Calculated properties

compound  symmetry  case  theory  change in volume [%]
Mo3TiS2Te6  P3m1, trigonal  under 4.5 GPa  r2SCAN+rVV10  -8.215
AlMoO2  R-3m, rhombohedral  under 8 GPa  r2SCAN  -3.426
Nb3Si5C8  P3m1, trigonal  under 8 GPa  r2SCAN  -3.565
Mg3PN3  P6_3/mmc, hexagonal  under 3 GPa  r2SCAN  -2.656